Compound & Space group & System & Functional & Remark & Result \\
\hline
the gas-phase protolysis Rh(CH2CHCHCH2)Cp + HI → Rh(CH2CHCHCH2)I + CpH & - & - & transition-state theory with Eckart tunneling on PBE0-D3(BJ)//ωB97X-D3(BJ) & the same calculation in ωB97M-V missed its lab check on rates & log10 k$_{HPL}$ at 100 °C (k in cm³/molecule/s) -21.6; log10 k$_{HPL}$ at 200 °C (k in cm³/molecule/s) -20.0; log10 k$_{HPL}$ at 300 °C (k in cm³/molecule/s) -18.9; log10 k$_{HPL}$ at 400 °C (k in cm³/molecule/s) -18.2 \\
titanium silicon carbide & P6$_{3}$/mmc & V_Ti–O complex, lowest-energy Ti site, O coordinated by 3 Ti, one Si atom moved from its own sublattice to the Ti sublattice & r2SCAN & not checked against measurements; the lowest interstitial has a host atom off its site, which may take a high barrier to reach; the lone vacancy reconstructs, with one Si atom moved from its own site to a site of Ti & interstitial O–vacancy binding energy without zero-point correction (positive = attractive) 1.38 eV; ZPE-corrected binding energy of interstitial oxygen to the vacancy (positive for attraction) 1.38 eV \\
diffusion of the pair of substitutional W and a vacancy on Si sites along the (112)[1-10] symmetric tilt grain boundary in C11b MoSi2 & - & - & RPBE & not checked against measurements; the defect's lowest form includes an antisite, and might come apart & defect formation energy at the boundary minus that of the same defect in bulk MoSi$_{2}$ -2.43 eV \\
GaN(10-10) fully covered with Ga–OH and N–H groups (one adsorbate per top-layer Ga or N) & - & band of the Ga-O stretch of OH bonded to Ga (mixed with the antisymmetric Ga-N stretch of NH bonded to three Ga; 6 modes per cell), cell area 1.0 nm² & PBEsol & not checked against measurements & infrared band strength per cell for out-of-plane polarisation 110 km/mol \\
added oxygen atom in amorphous Ru$_{50}$Zr$_{50}$ & - & in one cell, at the most stable site, with nearby atoms Zr 2.18, Zr 2.18, Zr 2.22, Ru 2.23, Zr 2.33, Zr 2.60 Å away, without zero-point energy & PBEsol on rescaled r²SCAN geometries & not checked against measurements; a learned potential made the glass & solution energy per atom at the most stable site relative to triplet O$_{2}$ gas -4.64 eV \\
bilayer of PtSSe (Se-Pt-S from the bottom) on H-MoTe2 in AbA CaB stacking & - & stacking listed bottom to top, anions in uppercase, layers strained to a common in-plane lattice constant & optB86b-vdW & not checked against measurements & E$_{VBM}$ − E$_{vac}$ (top side) -5.911 eV; conduction band edge with respect to the vacuum level above the slab -5.046 eV \\
Rh(EtCp)(cyclo[CH$_{2}$CHCHCHCHCH]) adsorbed on Rh(100) & - & - & RPBE//rev-vdW-DF2 & the same calculation in rev-vdW-DF2 missed its lab check; an adsorbate's ring lies on the surface, and has nearly left its metal; some starts fell apart, so it may be short-lived & formation energy with Rh(s), CH$_{4}$(g) and H$_{2}$(g) as reference states 14.03 eV \\
individual magnesium atom on otherwise adsorbate-free NiSi(010) (Pnma indexing, smallest lattice constant b) & - & - & r²SCAN+rVV10 & this method missed its lab check on barriers; probably depends on the cell's size; the thin slab distorts; the surface is metastable, as it has a lower form & lowest-barrier direction's hop activation energy 0.577 eV; E$_{d}$ (hopping, second easiest direction) 1.078 eV \\